DFT results

rev-vdW-DF2 predicts that ordered W0.5Mo1.5Nb (space group P4/mmm, No. 123) has a DOS near E_F (about ±0.2 eV) of 0.540 states/eV per atom.
HSE06 predicts that RbIrSe2 (space group R-3m, No. 166) (on the lattice of KIrSe2) has a computed band gap of 1.98 eV.
r2SCAN gives WMoVCrC2 (space group P4mm, No. 99) (on the lattice of NbMoVCrC2) a DOS near E_F (about ±0.2 eV) of 0.510 states/eV per atom.
PBEsol predicts that RuCuAl (space group P-3m1, No. 164) has a computed band gap of 0.00 eV.
r2SCAN gives In3Al3P5As (space group P3m1, No. 156) (remark: without LO-TO splitting) a highest phonon wavenumber at q = 0 (without LO–TO splitting) of 450 cm^-1.
DD-RSH-CAM gives Mg2InPN4 (space group Pmn21) a computed band gap of 3.99 eV.
HSE06 predicts that MoZnB4 (space group Immm, No. 71) (remark: without LO-TO splitting) has a highest phonon wavenumber at q = 0 (without LO–TO splitting) of 937 cm^-1.
r2SCAN gives AgNi2Ga (space group P4/mmm, No. 123) a volumetric mass density of 9.564 g cm⁻³, an average nearest-neighbor distance of 2.588 Å, a lattice constant a of 3.844 Å, a cell length c of 3.466 Å and an Ag-site bond length averaged over the 12 nearest neighbours of 2.631 Å.
RS-DDH gives Ca2SnO4 (space group Pnma) a computed minimum direct band gap of 5.311 eV. Experiment gives Ca2SnO4 (Pbam) a band gap of 5.05 eV.
HSE06 predicts that Y3FeNi2 (space group P4/mmm, No. 123) has an E_f of -0.03 eV/atom.
SCAN+rVV10 gives Li2Ca4PNSe2 (space group I4/mmm, No. 139) an E_f of -1.37 eV/atom.
r2SCAN predicts that Rh3Zn (space group P4/mmm, No. 123) (on the lattice of Cu3Zn) has an electron-phonon resistivity at 300 K of 7.8 uOhm cm.
r2SCAN predicts that ordered K2Sn0.5Ge0.5SeTe (space group Pm, No. 6) has a mean high-frequency relative permittivity of 5.889 and a directionally averaged long-wavelength refractive index of 2.427.
r2SCAN+D3(BJ) gives Bi2OSe2 (space group C2/m, No. 12) (remark: without LO-TO splitting) a highest phonon wavenumber at q = 0 (without LO–TO splitting) of 557 cm^-1.
PBEsol predicts that Hf2ZrPt (space group P4/mmm) has a bulk modulus B of 138 GPa.
MACE-MPA-0 (machine-learned potential) gives ZrCrN (space group P4/nmm, No. 129) (remark: without LO-TO splitting) a highest phonon wavenumber at q = 0 (without LO–TO splitting) of 481 cm^-1.
r2SCAN predicts that Sc2PbHfO6 (space group R3, No. 146) has an E_f of -3.24 eV/atom.
r2SCAN predicts that ordered Ta0.5Nb2.5V2 (space group Amm2, No. 38) has a volume of 16.2 Å³/atom.
PBEsol gives Zr4PdAg (space group Cmmm, No. 65) a bulk modulus B of 124 GPa.
HSE06 gives Rb2YScSe4 (space group P2/m, No. 10) a computed band gap of 2.54 eV.
LDA gives ordered AgAl0.5Ga0.5SeTe (space group C2, No. 5) (remark: doubtful: it includes the strain energy of another functional's geometry) an E_f of -0.33 eV/atom.
PET-OMAD-S (machine-learned potential) predicts that Nb2Pt (space group P4/nmm, No. 129) has a bulk modulus B of 185 GPa.
PBEsol gives Y2Sc2InN5 (space group Immm) an E_f of -1.51 eV/atom.
r2SCAN gives cubic AlN (space group F-43m, No. 216) (at 1.5 GPa) a computed band gap of 3.94 eV. In experiments on AlN (zincblende, F-43m) at ambient pressure, the band gap is 5.4 eV (298 K).
r2SCAN predicts that BaCaLa2O5 (space group Immm, No. 71) has an E_f of -3.27 eV/atom.
PBEsol predicts that CsKAgSb (space group P21/m, No. 11) (-3.6% biaxial strain in the (001) plane, other dimensions held) (remark: without LO-TO splitting) has a highest phonon wavenumber at q = 0 (without LO–TO splitting) of 207 cm^-1.
RS-DDH predicts that NaRbTe (space group F-43m, No. 216) has a computed minimum direct band gap of 3.360 eV.
HSE06 gives LaInAlGe2 (space group P3m1) a lowest optical phonon frequency at Γ (imaginary shown as negative) of 81.58 cm^-1.
r2SCAN predicts that ordered CsNaMg0.5Zn0.5O2 (space group C2, No. 5) has a volumetric mass density of 4.656 g cm⁻³, an average nearest-neighbor distance of 2.266 Å, a lattice constant a of 6.540 Å, a b lattice parameter of 10.42 Å, a cell length c of 5.564 Å and a lattice parameter β (conventional cell) of 118.9 degrees.
QSGW gives CdSnF6 (space group P312) a computed minimum direct band gap of 9.831 eV.
r2SCAN+D4+SOC gives AgZn2InO4 (space group I-42m, No. 121) (-1% uniaxial strain along [110]) (remark: doubtful: the gap is so narrow that the bands may be crossed or inverted) a computed minimum direct band gap of 0.016 eV.
MACE-MPA-0 (machine-learned potential) predicts that ordered Cs0.25Rb0.75MgBi (space group I4mm, No. 107) has a volume of 37.7 Å³/atom.